DFT results

formula & space group & system & functional & surface sulfur vacancy formation energy [eV] \\
\hline
Bi₃SbS₆ & P2₁/m & - & r²SCAN+rVV10 & 1.57 \\
InGaS₃ & Cmc2₁ & - & r²SCAN+rVV10 & 2.50 \\
Mg₂In₂S₅ & P-3m1 & element: S & r²SCAN+rVV10 & 2.64 \\
Bi₃AsS₆ & P2₁/m & - & r²SCAN+rVV10 & 1.22 \\